* Ti2Pt2SSe7 in P3m1: PBE+D3(BJ) lattice constant a 3.621 Å, lattice constant c 21.57 Å, density 7.258 g/cm³, mean distance to the nearest neighbour 2.515 Å, shortest distance from S to its first shell of neighbours 2.452 Å, longest distance from S to its first shell of neighbours 2.452 Å
* GeSi2 in Imma: PBEsol lattice constant a 3.901 Å, lattice constant b 11.71 Å, lattice constant c 5.515 Å, density 3.397 g/cm³, mean distance to the nearest neighbour 2.372 Å, shortest distance from Si to its first shell of neighbours 2.354 Å
* CoNiTi2O6 in R3: PBEsol lattice constant a 5.010 Å, lattice constant c 13.65 Å, density 5.195 g/cm³, mean distance to the nearest neighbour 1.905 Å, shortest distance from Ti to its first shell of neighbours 1.875 Å, longest distance from Ti to its first shell of neighbours 2.093 Å
* AlTaO4 in C2/c, +0.75% biaxial strain in the (001) plane: PBEsol lattice constant a 6.376 Å, lattice constant b 10.08 Å, lattice constant c 4.719 Å, density 7.918 g/cm³, mean distance to the nearest neighbour 1.852 Å, shortest distance from Al to its first shell of neighbours 1.820 Å; vs expt.: unstrained AlTaO4 (alumotantite, Pbcn): density = 7.47 g/cm³
* Mn2SeTe in Cm, -2% biaxial strain in the (010) plane: PBEsol lattice constant a 7.004 Å, lattice constant b 4.301 Å, lattice constant c 6.918 Å, density 5.275 g/cm³, mean distance to the nearest neighbour 2.487 Å, shortest distance from Te to its first shell of neighbours 2.628 Å
* FeNi7 in Cmmm, -1.2% uniaxial strain along [001]: PBEsol lattice constant a 4.911 Å, lattice constant b 6.989 Å, lattice constant c 4.856 Å, density 9.298 g/cm³, mean distance to the nearest neighbour 2.424 Å, shortest distance from Fe to its first shell of neighbours 2.428 Å
* Ti2Hf3Nb2C7 in Imm2: PBEsol lattice constant a 3.167 Å, lattice constant b 4.482 Å, lattice constant c 22.12 Å, density 9.534 g/cm³, mean distance to the nearest neighbour 2.213 Å, shortest distance from C to its first shell of neighbours 2.164 Å
* Y2GeSiO7 in C2/m: PBEsol lattice constant a 10.68 Å, lattice constant b 9.044 Å, lattice constant c 6.914 Å, density 4.376 g/cm³, mean distance to the nearest neighbour 1.788 Å, β of the conventional cell 117.4 °
* AlB2N3 in P3m1: PBE+D3(BJ) lattice constant a 2.612 Å, lattice constant c 17.80 Å, density 2.861 g/cm³, mean distance to the nearest neighbour 1.620 Å
* K2NiP2O7 in P21212: PBE+U lattice constant a 7.905 Å, lattice constant b 8.200 Å, lattice constant c 5.656 Å
* TaNiAl2 in I-4m2: PBE lattice constant a 3.808 Å, lattice constant c 8.167 Å, density 8.235 g/cm³, mean distance to the nearest neighbour 2.692 Å, shortest distance from Ta to its first shell of neighbours 2.692 Å, longest distance from Ta to its first shell of neighbours 2.792 Å
* Co4HfZrSi4 in C2/m, -0.75% uniaxial strain along [001]: PBE lattice constant a 10.37 Å, lattice constant b 3.749 Å, lattice constant c 7.425 Å, density 7.612 g/cm³, mean distance to the nearest neighbour 2.369 Å, shortest distance from Si to its first shell of neighbours 2.238 Å